First-principles data

Q: What does DFT (PBEsol) give for MoSi2-type Hf$_2$Cu (-1.2% [001] uniaxial strain)?
A: The lowest optical phonon frequency at Γ (imaginary shown as negative) is 127.0 1/cm.

Q: What does DFT-LDA give for ordered Sn$_{0.25}$Si$_{0.25}$Ge$_{0.5}$ (No. 115)?
A: The lowest optical phonon frequency at Γ (imaginary shown as negative) is 53.97 1/cm.

Task: estimate the MACE-MPA-0 (machine-learned potential) result for ZrNbN$_2$ (No. 187).
Answer: lowest optical phonon frequency at Γ (imaginary shown as negative) 169.9 1/cm

Q: What does r2SCAN meta-GGA give for a two-dimensional crystal of InSe (biaxially strained in plane by +2%)?
A: The lowest optical phonon frequency at Γ (imaginary shown as negative) is 67.43 1/cm.